Calculated properties

Calculations on an O atom (bonded to 2 In, 1 Ga and 1 Zn; 2.65 Å from the defect) at an O vacancy holding two H (charge +2; as one H on metal and a hydroxyl; the missing O was bonded to 1 Ga and 2 Zn; nearest metals Ga at 1.8 Å, Zn at 2.5 Å, Zn at 2.8 Å, In at 3.1 Å and Ga at 3.7 Å) in low-density a-InGaZnO4 (ρ = 4.75 g/cm³) with HSE06 on r2SCAN geometries (remark: such values missed their lab check; a learned potential made the glass) yield an oxygen-17 quadrupolar coupling C_Q of -2.38 MHz.